Simulation summary

Within AM05, InCo3Mn2 in Cmmm, No. 65 is found to have a density of states within about 0.2 eV of the Fermi level of 0.898 states/eV per atom, a spin polarisation near the Fermi level of 23.44 % and a largest spin moment on one atom of 3.024 μB.
Within DFT (LDA), ZnScAl2 in F-43m, No. 216 (using the Mg2ScZn cell parameters) (remark: doubtful) is found to have a density of states within about 0.2 eV of the Fermi level of 0.737 states/eV per atom and a mean Fermi velocity of 5.837 10⁵ m/s.
ZnNiSb2 in P-3m1 (on the lattice of AuNiSb2) was studied in vdW-DF-C09, where its density of states within about 0.2 eV of the Fermi level equals 0.429 states/eV per atom and its mean Fermi velocity equals 6.143 10⁵ m/s.
Ta2Al3 in C2/m (on the lattice of V2Al3) was studied in hybrid DFT (HSE06), where its density of states within about 0.2 eV of the Fermi level equals 0.278 states/eV per atom.